Ga-P bond oxidation in an aqueous medium with H<sub>2</sub>O<sub>2</sub> as the oxidizing agent (GaP represented by a GaCl<sub>2</sub>(H<sub>2</sub>O)-PH<sub>2</sub> cluster), reactants plus 3 explicit H2O, etchant conc. 1 M, multistep oxidative route / ωB97M-V/SMD//B3LYP-D4 (remark: this method missed its lab check; in ωB97M-V/SMD it lies below a neighboring minimum, so is no barrier from that side; includes the metal's uptake of water; the metal may hold too few waters) / Gibbs free energy change from the isolated reactants to the second transition state (hydrogen transfer) at 25 °C: -315.4 kJ/mol
cleavage of the Sn–O bond in the tin-oxo resist model cluster Sn(CH<sub>3</sub>)(OH)<sub>2</sub>-OSn(OH)<sub>2</sub>CH<sub>3</sub> by aqueous HCl, reactants plus 3 explicit H2O, preformed etchant complex conc. 1 M, incoming group attaches to the metal first / PBE0-D3(BJ)/SMD//B3LYP-D4 (remark: this method missed its lab check; the vibrations don't confirm a saddle; includes the metal's uptake of water; the metal may hold too few waters; forms with a further bridge, which can be much lower, were left out) / Gibbs energy of the Sn–O cleavage transition state (TS2) at 25 °C measured from the reactants at infinite separation: -39.3 kJ/mol